Calculated properties

1. corundum (Al2O3), Ta at an interstitial site (Ta_i), lowest-energy structure taken separately for each charge: DFT-HSE06 (remark: the supercell may bias an open shell's anisotropy; not checked against measurements) gradient of formation energy against tensile biaxial strain, (001) plane, charge +1, p-type limit (E_F at VBM) -476 meV/%, linear coefficient of E_f(ε) for uniaxial stress in the [100] direction, ε > 0 in tension, charge state +1, ε_F at the VBM -167 meV/%
2. low quartz (SiO2), S atom occupying an O lattice site paired with a C atom occupying a Si lattice site (SO–CSi), lowest-energy structure taken separately for each charge: DFT-HSE06 (remark: the supercell may bias an open shell's anisotropy; not checked against measurements) gradient of formation energy against tensile biaxial strain, (001) plane, charge +1, p-type limit (E_F at VBM) 19 meV/%, minimum ∂E_form/∂ε over orientations, uniaxial tension along [100] with lateral relaxation, charge state +1, Fermi level at E_v -43 meV/%, maximum strain derivative of the defect formation energy over orientations, uniaxial tension along [100], charge state +1, Fermi level at the VBM 64 meV/%